DFT results

An Y-on-Al substitution paired with a La-on-Al substitution in α-Al2O3 (charge +2, spin 1, about C1 symmetry, nucleus: O with 2 Al at 1.88 to 1.95 Å, 1 O at 2.14 Å, 1 La at 2.22 Å and 1 Y at 2.26 Å, 6.04 Å from the atom with the most spin) was studied in r2SCAN on HSE06 geometries (remark: in a test radical the isotropic part was over 25% off the all-electron value), where its isotropic ¹⁷O hyperfine coupling a equals -43.0 MHz and its axial ¹⁷O hyperfine coupling b (A∥ = a + 2b) equals -31.6 MHz.

Within rev-vdW-DF2, the band of the rock of CH3 bonded to C (the lower in wavenumber of 2 such; 4 modes per cell) at the reacting site after the step O-H* + Ru(EtCp)(dmpd) → O-Ru(dmpd)* + EtCpH (dmpd = 2,4-dimethylpentadienyl) on α-cristobalite SiO2(101) with 4.9 single silanols per nm² (1.6 nm² cell) (remark: such values missed their lab check in r2SCAN+rVV10; the product may have lower forms) is found to have a harmonic wavenumber (intensity-weighted mean) of 1010 cm-1.

heavily carbon-doped BP (F-43m, 1.3×10²¹ dopant atoms/cm³ on 3.12% of the boron sites) (periodic array of neutral dopants, at the undoped r2SCAN lattice, no spin-orbit coupling) was studied in r2SCAN (remark: not checked against measurements; the Fermi level is uncertain), where its Fermi level above the conduction band edge equals 0.229 eV.

A loss peak (mostly the symmetric stretch of H bonded to Mo and Si) in the infrared difference spectrum (after less before, reacting groups only, field normal to the surface, 20 cm-1 line width) of the step SiH3* → SiH2* + H* (earlier: SiH4 dissociates at its bond to H) on pristine Mo(110) slab (1.1 nm² cell) was studied in r2SCAN+rVV10 (remark: not checked against measurements; the product may have lower forms), where its infrared intensity lost (per cell, as that of one line of the same height) equals 20 km/mol.

Within r2SCAN, Br diffusing interstitially in RhSi (space group Pnma) (at rest Br takes a site of Si and pushes that atom out) (remark: not checked against measurements; the lowest interstitial has a host atom off its site, which may take a high barrier to reach; the small cell strains the interstitial, raising its energy; the small cell strains the saddle, raising its energy; a lower path may have been missed) is found to have a migration barrier for diffusion along [010] (without zero-point energy) of 2.16 eV and a migration barrier for diffusion along [010] (with zero-point energy) of 2.16 eV.

Within r2SCAN molecular dynamics, one impact of a neutral 50 eV Ar atom on hydroxylated monoclinic HfO2(-111), with 2.3 terminal OH and 2.3 bridging OH per nm², after 3.1 exchanges per nm² of OH for Cl (incident along the normal, aimed at a point 0.1 Å from the highest Hf atom, on a line that passes 1.87 Å from O at the top and 0.10 Å from Hf 1.0 Å below the top, slab at 0 K, depths below the host's highest atom, negative above it) (remark: the pseudopotentials make the closest collision's repulsion too high; one trajectory, not a mean) is found to have a depth of the projectile (at 0.8 fs) of -3.67 Å, a depth of the projectile (at 5 fs) of -3.02 Å, a depth of the projectile (at 9.2 fs) of -2.37 Å, a depth of the projectile (at 13.4 fs) of -1.72 Å, a depth of the projectile (at 17.7 fs) of -1.07 Å and a depth of the projectile (at 23.6 fs) of -0.38 Å.

Within HSE06, substitutional Te paired with substitutional In in Si-I (charge 0, spin 1/2, about C3v symmetry, nucleus: In with 3 Si at 2.50 Å and 1 Te at 2.85 Å, part of the defect, 4.35 Å from the atom with the most spin) (remark: the cell is far too small for this state; the isotropic part lacks core polarization) is found to have a principal ¹¹⁵In hyperfine value (smallest in size) of 34.2 MHz, a principal ¹¹⁵In hyperfine value (middle in size) of 34.2 MHz and a principal ¹¹⁵In hyperfine value (largest in size) of 46.0 MHz.

An O interstitial defect in Al4Sb3As (space group P-43m) (an ordered alloy, with the pure elements as reservoirs) was studied in r2SCAN+rVV10 with HSE06 band edges (remark: a lower state may be missing; not checked against measurements), where its formation energy with Fermi level in mid gap equals -2.26 eV and its most stable charge with Fermi level in mid gap equals -2 e.

Within r2SCAN, a Zn atom (bonded to 4 O; 3.62 Å from the defect) at interstitial H (charge -1; as a hydroxyl; nearest metals Ga at 2.3 Å, Zn at 2.4 Å, Ga at 2.6 Å, Ga at 2.7 Å and Zn at 2.8 Å) in non-crystalline Ga-Zn oxide of metal composition Ga:Zn = 1:2 (remark: not checked against measurements; a learned potential made the glass; it may ionize in a larger cell; metals trap two of the electrons, and in HSE06 such forms are almost never as stable as charge +1; without the cell's charged background, about 0.2 eV higher per unit of positive charge; with the core hole its sign may differ) is found to have an initial-state Zn 1s binding-energy shift (relative to its element's mean in the defect-free film) of 0.32 eV and an initial-state Zn 1s binding-energy shift (relative to the same atom without the defect) of 0.12 eV.

heavily iodine-doped ZnSe (F-43m, 1.4×10²¹ dopant atoms/cm³ on 6.25% of the selenium sites) (periodic array of neutral dopants, at the undoped r2SCAN lattice, no spin-orbit coupling) was studied in HSE06 on r2SCAN geometries (remark: not checked against measurements), where its dopant scattering potential for electrons (rms matrix element times cell volume, between states 1.11 Å⁻¹ apart and 1.25 eV from the band edge) equals 25 eV Å³.

Within HSE06, a Fe-on-Ti substitution in rutile TiO2 (space group P42/mnm) (net spin 3 μB at charge +1 and 4 μB at charge 0) (remark: one charge is never the lowest (negative U); the spin is unsure; a lower electronic state was found; depends on the cell's size; the host also self-traps holes; such energies were too low in their lab check) is found to have a vertical photoionization energy (hole release from charge +1) of 1.65 eV.

A Sb-on-Ta substitution in TaB2 (space group P6/mmm) was studied in PBEsol on r2SCAN geometries (remark: not checked against measurements), where its solution energy (against bulk Sb and bulk Ta) equals 7.27 eV.

The ligand transfer F* + SiCl(CH3)3 → Cl* + SiF(CH3)3, which hands Cl to a top Zr atom (originally bonded to 5 F and 3 O) on fluorine-terminated m-ZrO2(-111) with a F surface density of 18.0 nm⁻² (1.33 nm² cell) was studied in RPBE//r2SCAN+rVV10 (remark: r2SCAN+rVV10 missed its lab check on barriers; a lower path may exist; the starting site has a lower form; the surface is metastable, as it has a lower form), where its activation barrier (from the adsorbed state) equals 1.27 eV, its transition-state energy (relative to the separated reactants) equals 1.66 eV and its reverse barrier (from the adsorbed products) equals 0.74 eV.

B on Ga's site next to interstitial F in wurtzite GaN (space group P63mc) (charge -1, C3v symmetry, local vibrational mode: the 7th highest of 7, in a phonon gap) was studied in r2SCAN (remark: its lab check passed, but had no case like this), where its isotope shift of the harmonic wavenumber (¹⁰B in place of ¹¹B at the defect's B) equals 2.5 cm-1 and its isotope shift of the harmonic wavenumber (¹⁵N in place of ¹⁴N at an N 2.16 Å from the defect's F) equals -1.5 cm-1.

A Fe-on-Y substitution in cubic Y2O3 (space group Ia-3) (charge -1, spin 2, on the Y site with 6 O at a mean 2.28 Å, about Ci symmetry, nucleus: Fe with 6 O at 2.22 to 2.31 Å, part of the defect and with the most spin) was studied in HSE06, where its net spin on the atom (in its Voronoi cell) equals 3.767 electrons, its net s spin on the atom (in its PAW sphere) equals 0.015 electrons, its net p spin on the atom (in its PAW sphere) equals 0.012 electrons and its net d spin on the atom (in its PAW sphere) equals 3.684 electrons.

gaseous Mo((CH3)3CNH)Br3 was studied in r2SCAN-D4//ωB97X-D3(BJ) (remark: the singlet is spin-contaminated, so the true gap may be twice this), where its energy of the singlet relative to the triplet equals 36.2 kJ/mol.